Simulation summary

Within ωB97M-V//ωB97X-D3(BJ), gaseous InMe2(SH) (name: dimethyl(sulfanyl)indium) (remark: not checked against measurements) is found to have a first vertical ionization energy of 9.24 eV, an adiabatic ionisation energy of 8.61 eV, an AEA of 0.60 eV and an anion vertical electron detachment energy (VEDE) of 1.44 eV.
Within r²SCAN-D4//ωB97X-D3(BJ), gaseous Rh(MeCp)2 (name: bis(methylcyclopentadienyl)rhodium) (remark: not checked against measurements) is found to have a first vertical ionization energy of 4.69 eV and an adiabatic ionisation energy of 4.53 eV.
gaseous GeMe3Et (name: ethyltrimethylgermane) was studied in B2GP-PLYP-D3(BJ)//ωB97X-D3(BJ) (remark: not checked against measurements), where its first vertical ionization energy equals 9.59 eV and its adiabatic ionisation energy equals 8.50 eV.
Within r²SCAN-D4//ωB97X-D3(BJ), gaseous CH4 (name: methane) (remark: this method's mean absolute error is over its lab check's limit) is found to have a first vertical ionization energy of 13.98 eV.
Within B2GP-PLYP-D3(BJ)//ωB97X-D3(BJ), gaseous InCl2(OEt) (name: dichloro(ethoxo)indium) (remark: not checked against measurements) is found to have a first vertical ionization energy of 10.36 eV, a VEA of 0.80 eV, an AEA of 2.08 eV and an anion vertical electron detachment energy (VEDE) of 3.23 eV.
Within ωB97M-V//ωB97X-D3(BJ), gaseous [GaF3]2 (name: gallium trifluoride dimer) (remark: probably too low, as the hole spreads too widely) is found to have a first vertical ionization energy of 14.82 eV.
Within B2GP-PLYP-D3(BJ)//ωB97X-D3(BJ), gaseous Ru(dmbd)(CO) (name: carbonyl(2,3-dimethylbutadiene)ruthenium) (remark: not checked against measurements) is found to have a first vertical ionization energy of 7.44 eV, an adiabatic ionisation energy of 6.92 eV, a VEA of 0.48 eV, an AEA of 0.79 eV and an anion vertical electron detachment energy (VEDE) of 0.99 eV.
gaseous Ir(SiH3)(CO)4 (name: tetracarbonyl(silyl)iridium) was studied in B2GP-PLYP-D3(BJ)//ωB97X-D3(BJ) (remark: not checked against measurements), where its first vertical ionization energy equals 9.24 eV, its adiabatic ionisation energy equals 7.98 eV, its AEA equals 0.87 eV and its anion vertical electron detachment energy (VEDE) equals 1.94 eV.
Within PBE0-D3(BJ)//ωB97X-D3(BJ), gaseous HfMe4 (name: tetramethylhafnium) (remark: not checked against measurements) is found to have a first vertical ionization energy of 9.20 eV and an adiabatic ionisation energy of 8.59 eV.
gaseous RuEt (name: ethylruthenium) was studied in B2GP-PLYP-D3(BJ)//ωB97X-D3(BJ) (remark: not checked against measurements; a species has a lower, rearranged form), where its first vertical ionization energy equals 7.26 eV, its first adiabatic ionization energy (cation relaxes to a rearranged structure) equals 6.72 eV, its VEA equals 0.54 eV and its AEA equals 0.56 eV.
gaseous InS (name: indium monosulfide) was studied in r²SCAN-D4//ωB97X-D3(BJ) (remark: not checked against measurements), where its first vertical ionization energy equals 8.79 eV, its adiabatic ionisation energy equals 8.56 eV, its VEA equals 2.57 eV, its AEA equals 2.59 eV and its anion vertical electron detachment energy (VEDE) equals 2.59 eV.
gaseous Ru(PH3) (name: (phosphine)ruthenium) was studied in PBE0-D3(BJ)//ωB97X-D3(BJ) (remark: not checked against measurements; a species has a lower, rearranged form), where its first vertical ionization energy equals 6.31 eV, its adiabatic ionisation energy equals 6.14 eV and its VEA equals 0.60 eV.